{"formula": "[MoOF4(OH)]⁻ = [MoO2F4]²⁻ + H⁺ (aqueous)", "xc": "DLPNO-CCSD(T)/CBS//B3LYP-D4 plus ωB97M-V/SMD solvation with no outer waters and a literature proton hydration energy", "remark": "the same calculation in ωB97M-V/SMD missed its lab check; the method's mean absolute error on like measurements is 4.4 log units", "pKa value at 25 °C": -3.4}